DFT results

[r²SCAN] Mg2Ir3P (magnesium iridium phosphide) [R-3m, no. 166]: formation energy per atom = -0.5 eV atom⁻¹